crystal	symmetry	system	method	computed bandgap energy [eV]	measured
BaGa2SnSe6	P1	-	hybrid DFT (HSE06)	2.17	BaGa2SnSe6 (trigonal, R3): band gap = 1.95 eV
Co<sub>3</sub>FeZr<sub>2</sub>	P6<sub>3</sub>/mmc, #194	-	DFT-PBE	0.00	-
CrMn<sub>2</sub>Se<sub>3</sub>	P6<sub>3</sub>/mcm, #193	-	DFT (r2SCAN)	0.00	-
Li<sub>3</sub>Al<sub>2</sub>H<sub>12</sub>B	C2, #5	-	DD-RSH-CAM	8.23	-
Ba3In2O5Cl2	I4/mmm	-	hybrid DFT (HSE06)	2.93	-
Sn<sub>4</sub>Ir<sub>3</sub>La	P4/mmm, #123	non-spin-polarized	DFT (r2SCAN)	0.00	-
defect chalcopyrite Ga<sub>2</sub>CdSe<sub>4</sub>	I-4, #82	-	hybrid DFT (HSE06)	2.44	band gap = 2.43 eV (defect chalcopyrite, 298 K)
CuFeOF3	P21	-	r2SCAN+rVV10	1.14	-
CsBrCl2	Pa-3	-	hybrid DFT (HSE06)	3.96	-
Na<sub>2</sub>CsP	P-6m2, #187	-	LAK	0.00	-
Os<sub>3</sub>Sb<sub>2</sub>As<sub>4</sub>	P2<sub>1</sub>, #4	-	hybrid DFT (HSE06)	1.13	-
HfMgY<sub>2</sub>S<sub>6</sub>	P2<sub>1</sub>/c, #14	-	hybrid DFT (HSE06)	2.73	-